Experimentally, unstrained ZnS0.5Te0.5 (alloy) has a band gap of 2.36 eV.
Task: estimate the LMBJ result for Zn2STe (P3m1) (+3% uniaxial strain along [11-20]).
Answer: computed band-gap energy 1.6 eV

Q: What does DFT (PBEsol) give for LaLi3Sb2 (P-3m1) (remark: doubtful: the gap is so narrow that the bands may be crossed or inverted)?
A: The computed band-gap energy is 0.1 eV.